Calculated properties

α-Si3N4, Ti-on-Si substitution, on the 6c site with 4 N neighbours at a mean 1.74 Å
functional: HSE06
remark: this charge state isn't settled
closest titanium–nitrogen distance, charge state 0: 1.87 Å
Ti off-site displacement, q = 0: 0.09 Å
closest titanium–nitrogen distance, charge state -1: 1.91 Å
Ti off-site displacement, q = -1: 0.15 Å
closest titanium–nitrogen distance, charge state -2: 1.97 Å
Ti off-site displacement, q = -2: 0.30 Å

isolated neutral He–Bi atom pair, lowest electronic state found, head-on collision, by centre-of-mass energy
functional: scalar-relativistic LDA
remark: not checked against measurements; lacks spin-orbit coupling, which matters here
distance of closest approach at 1 eV: 2.079 Å
distance of closest approach at 3 eV: 1.568 Å
distance of closest approach at 10 eV: 1.245 Å
distance of closest approach at 30 eV: 0.986 Å
distance of closest approach at 100 eV: 0.716 Å

amorphous SiO2 with 4.1 OH per nm², reaction MeSH → SMe* + H* (by S-H scission, opening one of the surface's Si-O bonds; MeSH = methanethiol), 1.45 nm² cell
functional: ωB97M-V//r2SCAN+rVV10 with a CCSD(T) cluster correction
remark: r2SCAN+rVV10 missed its lab check on barriers; a lower path may exist; one patch of a glass that a learned potential made; the slab has a lower form
energy of the transition state with respect to the separated reactants: 1.38 eV

hexagonal La2O3 (P-3m1), La vacancy, net spin 0 μB at charge -1 and 1 μB at charge -2, in a metastable form at charge -2
functional: HSE06
remark: a lower electronic state was found; one charge is never the lowest (negative U); the carrier changes its orbital on the way; one vibration describes it poorly; such barriers missed their lab check, and real ones can be far lower
Marcus barrier for electron capture in charge state -1: 0.00 eV

loss of H⁺ from the neutral complex [Mo(OH)4(H2O)2] to give [Mo(OH)5(H2O)]⁻ in water
functional: ωB97M-V/SMD//B3LYP-D4 with 12 explicit outer waters
remark: this method missed its lab check; the method's mean absolute error on like measurements is 1.6 log units
acid ionization constant (pK_a) at 25 °C: 8.1
standard Gibbs free energy change for the reaction at 25 °C: 46.1 kJ mol⁻¹

InGaZnO4 (space group R3m) doped with 3.1×10²¹ cm⁻³ Hf on 25% of the Zn sites, crystal with Ga and Zn in separate layers, periodic array of neutral dopants, at the undoped r2SCAN lattice, no spin-orbit coupling
functional: LAK on r2SCAN geometries
remark: not checked against measurements; the valence band edge is ill-defined
energy of the lowest VBM-derived level in the doped crystal relative to the undoped VBM: -2.384 eV
spectral weight w of the lowest-lying state split from the VB edge: 9 %
doping-induced shift of the second-lowest sublevel of the split valence band edge: -1.165 eV
VBM spectral weight (second split component from the bottom): 19 %
shift on doping of the third-lowest level into which the valence band edge splits: -1.077 eV
spectral weight of the third-lowest level into which the valence band edge splits: 8 %

CH2ICH on W(110)
functional: r2SCAN+rVV10//rev-vdW-DF2
remark: the same calculation in rev-vdW-DF2 missed its lab check; some starts fell apart, so it may be short-lived
energy of formation from CH4(g), HI(g) and H2(g): 0.57 eV

hydroxylated monoclinic HfO2(-111), with 2.3 terminal OH and 2.3 bridging OH per nm², Hf atom (in Cl3Hf; bonded to 3 Cl, and to 3 O of the surface) of the adsorbed product of the step O-H* + HfCl4 → O-HfCl3* + HCl, coverage 0.76 per nm²
functional: PBEsol ΔSCF on r2SCAN+rVV10 geometries
remark: its lab check passed, but had no case like this; its calibration, in a metal, may not carry over; the product may have lower forms; less sure for a transition metal in a compound
hafnium 4f7/2 ionisation energy referred to the adsorbate-free surface's vacuum level after calibration against a single measured line: 21.55 eV

wurtzite Al0.67Sc0.33N with Ca on 18.8% of the cation sites and compensating vacancies on 6.25% of the N sites, stress-free, one quasi-random Al23Sc16Ca9N45 cell
functional: r2SCAN+rVV10
effective coordination number of aluminum: 3.8
mean bond distance of Al to its bonded neighbours: 1.909 Å
effective coordination number of scandium: 4.1
mean bond distance of Sc to its bonded neighbours: 2.115 Å
effective coordination number of calcium: 3.8
mean bond distance of Ca to its bonded neighbours: 2.326 Å

vapor-phase conversion of RhCl(CO)2 and N2O to RhOCl(CO)2 and N2 via oxygen transfer
functional: CCSD(T)//ωB97X-D3(BJ)
remark: the same calculation in ωB97M-V missed its lab check on activation energies; part of the path wasn't followed, so the barrier may be higher; its basis overbinds saddles with such heavy atoms, so the barrier is probably too low
transition-state enthalpy at 298 K (relative to the separated reactants, triplet path): 187.8 kJ/mol

gas-phase dissociation TeCl(NEtMe) → Te(NEtMe) + Cl
functional: PBE0-D3(BJ)//ωB97X-D3(BJ)
remark: not checked against measurements
D_0: 2.75 eV

ZrSi2 (Cmcm), P at an interstitial site
functional: PBEsol
remark: not checked against measurements; a host atom left its site as it relaxed
E_f − E_f,min for P sites, Zr-rich limit bounded by zero native defect formation energy: 4.13 eV
E_f − E_f,min for P sites, Si-rich limit bounded by zero native defect formation energy: 2.34 eV
defect formation energy relative to the lowest-energy P site, with chemical potentials halfway between their extremes: 3.22 eV

bare Ru(0001), reaction Hf(MeCp)2Me(OMe) → Hf(MeCp)2(OMe)* + Me* (Hf(MeCp)2Me(OMe) = methoxo(methyl)bis(methylcyclopentadienyl)hafnium) at a full inhibitor layer of butanethiol (bound by BuSH → C4H9S* + ½ H2; 5.7 per nm²), 1.57 nm² cell, gas at 10 Pa
functional: transition-state theory on rev-vdW-DF2//r2SCAN+rVV10
remark: not checked against measurements; a surface atom is drawn up, over an unknown barrier; from a constrained structure, not a true saddle; the final products' energy is unknown; the inhibitors move aside, over an unknown barrier; with estimated vibrations
log10(net TOF / s⁻¹) at 150 °C, without competing reactions: -79.0
log10(net TOF / s⁻¹) at 250 °C, without competing reactions: -64.8
log10(net TOF / s⁻¹) at 350 °C, without competing reactions: -55.1

gas-phase dissociation Ta(NMe2)4 → Ta(NMe2)3 + NMe2
functional: B2GP-PLYP-D3(BJ)//ωB97X-D3(BJ)
remark: not checked against measurements
D_0: 3.62 eV

amorphous Ga2O3, Ga atom (bonded to 4 O; 3.67 Å from the defect) at interstitial H (charge +1; as a hydroxyl; nearest metals Ga at 2.4 Å, Ga at 2.4 Å, Ga at 2.7 Å, Ga at 2.7 Å and Ga at 2.7 Å)
functional: r2SCAN
remark: such values missed their lab check; a learned potential made the glass
⁷¹Ga quadrupole coupling C_Q (eQV_zz/h): -18.5 MHz
EFG tensor asymmetry: 0.58

Cl/Si(100)-(2×1) at one Cl per dimer atom, reaction PCl3 → PCl2* + Cl* (opening one of the surface's Si-Si bonds), 1.18 nm² cell, gas at 10 Pa
functional: transition-state theory on optB88-vdW//r2SCAN+rVV10
remark: r2SCAN+rVV10 missed its lab check on sticking probabilities; the product can fall back, so it assumes a further step that takes 1 s
log10(net TOF / s⁻¹) at 150 °C, without competing reactions: -25.6
log10(net TOF / s⁻¹) at 250 °C, without competing reactions: -23.2
log10(net TOF / s⁻¹) at 350 °C, without competing reactions: -21.6
log10(net TOF / s⁻¹) at 450 °C, without competing reactions: -20.4

SiHCl3 on Rh(211)
functional: rev-vdW-DF2
remark: some starts fell apart, so it may be short-lived
ΔE_ZPE,ads: -0.01 eV
sum of net atomic Bader charges over the adsorbate: 0.02 e
change in work function due to adsorption of one adsorbate per 1.07 nm²: -0.46 eV
top harmonic vibrational frequency of the adsorbed species: 2026 cm⁻¹

amorphous InGaZnO4 (cooled at 3 K/ps), Zn atom (bonded to 4 O; 3.35 Å from the defect) at an O vacancy (charge 0; the missing O was bonded to 2 In and 1 Zn; nearest metals In at 1.8 Å, In at 1.9 Å, Zn at 2.0 Å, Ga at 3.0 Å and Zn at 3.4 Å)
functional: HSE06 on r2SCAN geometries
remark: such values missed their lab check; a learned potential made the glass
zinc-67 quadrupolar coupling C_Q: 28.7 MHz

aqueous reaction Y(OH)2(H2O)-OSi(OH)3 + F⁻ (Y–O cleavage, Y silicate cluster model), 3 further explicit waters, etchant at 1 mol/L, a path on which the metal first binds the new group
functional: ωB97M-V/C-PCM//B3LYP-D4
remark: this method missed its lab check; the change with temperature is unreliable; rough, as its top isn't a saddle; the metal has fewer neighbors than in many solids, so may react far more easily than its film; the metal may hold too few waters; ωB97M-V's barriers on metals are below measured ones; forms with a further bridge, which can be much lower, were left out
decadic logarithm of the Eyring–Polanyi rate per bond in s⁻¹ at 80 °C with etchant at 1 mol dm⁻³: 3.5

reaction Al(acac)(CH3)* → Al(acac)* + CH3* on Mo(321), acac: acetylacetonate
functional: harmonic transition-state theory on RPBE//rev-vdW-DF2
decadic logarithm of the forward rate coefficient in s⁻¹ at 200 °C: 10.2
decadic logarithm of the forward rate coefficient in s⁻¹ at 300 °C: 10.6
decadic logarithm of the forward rate coefficient in s⁻¹ at 400 °C: 10.9
300 °C reverse rate constant per site at unit coverages, log10(k/s⁻¹): 4.2

Ge-Ge bond oxidation by aqueous H2O2 in wet etching of germanium (modeled as a GeH(OH)2-GeH3 cluster), 3 further explicit waters, etchant at 1 mol/L, multistep oxidation
functional: ωB97M-V/SMD//B3LYP-D4
remark: this method missed its lab check; in ωB97M-V/SMD it lies below a neighboring minimum, so is no barrier from that side
free energy of activation from the separated reactants to the first transition state at 25 °C (Ge–O bond formation with 2 hydrogen transfers): 85.8 kJ mol⁻¹

ZrO2 in the tetragonal P42/nmc phase with 3.12% lanthanum and 3.12% niobium substitution on the cation sublattice, stress-free, one quasi-random Zr30LaNbO64 cell
functional: PBEsol
remark: the same calculation in r2SCAN+rVV10 missed its lab check
energy relative to the polar o-phase (Pca2_1): 18.7 meV per formula unit

Si-N cleavage reaction in silicon nitride wet etching by aqueous OH⁻ (model cluster Si(OH)2F-NHSiH3), 3 further explicit waters, etchant at 1 mol/L, associative path
functional: ωB97M-V/C-PCM//B3LYP-D4
remark: this method missed its lab check; in ωB97M-V/SMD it lies below a neighboring minimum, so is no barrier from that side
ΔG(TS3, H transfer) vs. separated reactants at 25 °C: 14.5 kJ mol⁻¹

Si30C10O55H30 model of organosilicate glass (SiCOH) with a methyl-to-silicon ratio of 1:3, one Ne atom
functional: transition-state theory on PBE0-D3(BJ) on r2SCAN+rVV10 geometries
remark: not checked against measurements; the glass is a bond-switching model; uncertain by an order of magnitude or more; a real film may be far more permeable
log10 permeability in mol/(m s Pa) at 25 °C (dilute-gas limit, median of 5 cells): -17.5
log10 permeability in mol/(m s Pa) at 200 °C (dilute-gas limit, median of 5 cells): -15.9
log10 permeability in mol/(m s Pa) at 400 °C (dilute-gas limit, median of 5 cells): -15.1